Hg5S2Se2Te (Imm2), +1.5% shear strain between [010] and [100] by LDA → energy relative to the unstrained cell 0.147 meV/atom, shear stress 0.115 GPa
CuPt-ordered InP0.5As0.5 (R3m), -1% uniaxial strain along [0001] by GFN1-xTB (tight binding) → energy relative to the unstrained cell 0.599 meV/atom, uniaxial stress, positive in tension -0.681 GPa
Li3N-type sodium nitride, +3.38% shear strain between [0001] and [1-100] by SevenNet-0 (machine-learned potential) → energy relative to the unstrained cell 1.086 meV/atom, shear stress 0.496 GPa
MgCdZn4O6 (P2/m), -1.6% biaxial strain in the (001) plane by PBEsol → energy relative to the unstrained cell 5.291 meV/atom, mean in-plane stress, positive in tension -5.017 GPa
rhombohedral FeRuBi2O6 (R3), -1.6% uniaxial strain along [0001] by PBEsol (remark: doubtful) → energy relative to the unstrained cell 0.693 meV/atom, uniaxial stress, positive in tension -0.988 GPa
rhombohedral ordered Mg0.25Zn0.75O (R3m), +2% uniaxial strain along [1-100] by PET-OMat-S (machine-learned potential) → energy relative to the unstrained cell 1.919 meV/atom, uniaxial stress, positive in tension 2.557 GPa
rhombohedral In2ZnCoLi4 (R3m), -1.6% biaxial strain in the (10-10) plane by CHGNet 0.3.0 (machine-learned potential) → energy relative to the unstrained cell 1.283 meV/atom, mean in-plane stress, positive in tension -0.829 GPa
hexagonal ordered Sn0.5Si0.5C (P63mc), -2.4% biaxial strain in the (0001) plane, other dimensions held by PBE → energy relative to the unstrained cell 20.91 meV/atom, mean in-plane stress, positive in tension -10.91 GPa